DFT results

FeV$_{3}$P$_{4}$ [Pm, no. 6] was studied in PET-OMat-S (machine-learned potential), where its heat of formation equals -0.73 eV/atom. Within r2SCAN meta-GGA, Co$_{3}$In$_{2}$B$_{2}$ [Cmmm, no. 65] (remark: doubtful) is found to have a volume of 11.9 Å³/atom. Within r2SCAN meta-GGA, Sr$_{2}$LiAuIn$_{4}$ [Amm2, no. 38] is found to have a heat of formation of -0.53 eV/atom. Within rVV10, C$_{10}$H$_{8}$N$_{3}$O$_{6}$V [C2, no. 5] is found to have a heat of formation of -0.64 eV/atom. Re$_{2}$MoTe$_{6}$ [P$\bar{6}$m2, no. 187] was studied in PBEsol+DMFT, where its largest persistent d-electron local moment in the paramagnet equals 0.154 μB, its max. instantaneous d moment equals 1.808 μB and its mass enhancement m*/m equals 1.031. GeBi$_{2}$S$_{2}$Te$_{2}$ [Imm2, no. 44] was studied in r2SCAN meta-GGA, where its volume equals 30.5 Å³/atom. Within GGA-PBEsol, Bi$_{4}$Ta$_{2}$O$_{11}$ [P$\bar{1}$, no. 2] (remark: doubtful: two programs disagree under PBEsol) is found to have an average electron effective mass of 2.86 mₑ. Within N12, Fe4CoNi2 [Fmm2] is found to have a DOS near E$_{F}$ (about ±0.2 eV) of 0.979 states/eV per atom, a spin polarization near E$_{F}$ of -32.56 % and a largest on-site spin moment of 2.520 μB. LiLaAu$_{2}$Zn$_{2}$ [C2/m, no. 12] was studied in r2SCAN meta-GGA, where its avg. NN distance at the Li site (12 neighbors) equals 2.923 Å. MnCoNi2Al4 [P4/mmm] was studied in MACE-MPA-0 (machine-learned potential), where its softest optical mode frequency at q = 0 (negative if unstable) equals 117.4 1/cm. Within GGA-PBEsol, RbGaTe$_{2}$ [Ama2, no. 40] is found to have a heat of formation of -0.61 eV/atom. Within GGA-PBEsol, Sc$_{2}$InTe [R$\bar{3}$m, no. 166] is found to have a compression modulus of 66 GPa.